Simulation summary

Task: estimate the r²SCAN result for TiV2W (Fm-3m, cubic) (face: (1 1 0)).
Answer: E_surf of the energetically most favourable (110) termination 2.32 J m-2

Q: What does r²SCAN give for AlGe7 (P-43m, cubic) (face: (1 1 0), element: Al)?
A: The E_surf of the energetically most favourable (110) termination is 0.99 J m-2.

Task: estimate the r²SCAN+rVV10 result for magnesium indium telluride (I-4, tetragonal) (face: (1 1 0)).
Answer: E_surf of the energetically most favourable (110) termination 0.46 J m-2